First-principles data

compound & system & method & remark & log10 of the net rate per site in s⁻¹ at 150 °C, ignoring competing reactions & log10 of the net rate per site in s⁻¹ at 250 °C, ignoring competing reactions & log10 of the net rate per site in s⁻¹ at 350 °C, ignoring competing reactions \\
\hline
amorphous HfO2 with 6.7 OH per nm² & reaction O-H* + Hf(NMe2)4 → O-Hf(NMe2)3* + HNMe2 (Hf(NMe2)4 = tetrakis(dimethylamido)hafnium) at a full inhibitor layer of butanoic acid (bound by nPrCOOH + OH* → C4H7O2* + H2O; 5.0 per nm²), 1.19 nm² cell, gas at 10 Pa & transition-state theory on optB88-vdW//r2SCAN+rVV10 & not checked against measurements; from a constrained structure, not a true saddle; one patch of a glass that a learned potential made; the final products' energy is unknown; with estimated vibrations & -69.1 & -56.9 & -48.6 \\